Computed values

PET-MAD-S 1.6 (machine-learned potential) run on Ag3Hg2In3Te8 [P-4] finished: average volume per atom = 34.4 A^3/atom
sX-LDA run on Fr3FeF6 (110) surface [Fm-3m], 13.5 Å film finished: conduction band minimum below the vacuum level = 1.77 eV